## atomic Cl adsorbed on W(110), with half a layer of O in threefold hollows (2×1), adsorbate surface density 0.88 × 10¹⁸ m⁻²
r²SCAN+rVV10 results
shortest Cl_ads–W_surf bond distance: 2.47 Å